Formula	Symmetry	System	Method	Result
Al4W	#1	cobalt dopant on an aluminum site (site 5 of 7), site fraction 1/24	HISS	density of states within about 0.4 eV of the Fermi level 0.186 states/eV per atom
NiHfP	#62	neutral phosphorus vacancy, 24-atom supercell	HSE06	density of states within about 0.4 eV of the Fermi level 0.368 states/eV per atom
InCa6O8	#225	neutral indium on the calcium site, 30-atom supercell	LDA	density of states within about 0.4 eV of the Fermi level 0.452 states/eV per atom
TaTiC2	#166	manganese dopant on a tantalum site (site 1 of 2), 25% Mn-doped	rev-vdW-DF2	density of states within about 0.4 eV of the Fermi level 0.292 states/eV per atom; spin polarisation near the Fermi level -10.94 %; net spin moment of the cell 2.063 μB; largest spin moment on one atom 2.060 μB